Computed values

CrNi5 [P-62m, hexagonal] | DFT-r2SCAN | density of states within about 0.2 eV of the Fermi level 1.088 states/eV per atom | spin polarisation near the Fermi level -33.56 % | largest spin moment on one atom 2.454 μB
IrRh2Al3(101) surface [P4/mmm, tetragonal], 11.3 Å film | DFT-r2SCAN | density of states within about 0.2 eV of the Fermi level 0.270 states/eV per atom
Ag5Cu4(101) surface [I4/mmm, tetragonal], 11.3 Å film | DFT-r2SCAN | density of states within about 0.2 eV of the Fermi level 0.290 states/eV per atom
PtAgBi2(10-10) surface [P-3m1, trigonal], 11.5 Å film | mBEEF | density of states within about 0.2 eV of the Fermi level 0.412 states/eV per atom